DFT results

Compound & Symmetry & System & Theory & Remark & Result \\
\hline
trigonal ordered Ba₀.₅Sr₀.₅AgP & P-3m1, trigonal & -3.6% isotropic strain within the (0001) plane & PBEsol+SOC & - & average volume per atom 22.8 Å³ per atom \\
rhombohedral Al1 Ga3 N3 Sb1 & R3m, rhombohedral & - & PBEsol & - & average volume per atom 14.7 Å³ per atom \\
CsPbTlCl6 & P312 & +2% biaxial strain in the (11-20) plane & PBEsol & - & E_strain 0.938 meV per atom; mean in-plane stress σ_∥ (positive = tensile) 0.205 GPa \\
rhombohedral Cd1 H6 Pt1 & R-3, rhombohedral & - & LDA & - & harmonic mean of the directional hole effective masses 0.381 m0 \\
KLiPdCl6 & P312 & -1.6% biaxial strain in the (11-20) plane & r2SCAN & - & strain component in the direction normal to (11-20) 1.486 % \\
trigonal ordered In₀.₅Ga₀.₅As₀.₇₅Sb₀.₂₅ & P3m1, trigonal & - & PET-OMat-S (machine-learned potential) & - & C44 22.28 GPa; Poisson's ratio (Voigt–Reuss–Hill average) 0.282; H_V (empirical estimate) 3.611 GPa; longitudinal sound velocity v_l (polycrystalline) 3.878 km s⁻¹; shear sound speed (polycrystalline) 2.137 km s⁻¹; Debye temperature derived from elastic moduli 232.5 K \\
Ba2HFCl2 & P-4m2 & - & optB88-vdW & doubtful & harmonic mean of the directional hole effective masses 3.709 m0 \\
tetragonal ordered Cs₀.₅Rb₀.₅K₂TeH & I4/mmm, tetragonal & -4.5% axial strain along [110] at fixed cross-section & r2SCAN & - & average distance from each atom to its closest neighbor 2.908 Å; shortest Te–X distance (X in the first shell) 3.779 Å; d_max from Te to its first coordination shell 3.915 Å \\
rhombohedral C2 Cd1 Ni1 O6 & R-3, rhombohedral & +2% (0001) biaxial strain, out-of-plane dimension fixed & r2SCAN & without LO-TO splitting & highest-frequency Γ mode without LO–TO splitting 1391 cm-1 \\
trigonal Al2 N1 P1 & P3m1, trigonal & - & LDA & - & average volume per atom 14.6 Å³ per atom \\
Sr2MgCrO6 & I4/m & - & PBEsol & - & bulk modulus B_0 144 GPa \\
tetragonal Cl4 Cu1 Ga1 & I-4, tetragonal & - & r2SCAN & - & lattice constant a 5.460 Å; lattice constant c 10.14 Å; crystallographic density D_x 3.022 g/cc; average distance from each atom to its closest neighbor 2.217 Å; shortest Ga–X distance (X in the first shell) 2.197 Å; d_max from Ga to its first coordination shell 2.197 Å \\